DFT results

When ScInO3 (space group Pmn21) is calculated with HSE06 (remark: doubtful: it includes the strain energy of another functional's geometry), the ΔE_mix vs. Pnma Sc2O3 and Pnma In2O3 is 19.09 meV atom⁻¹.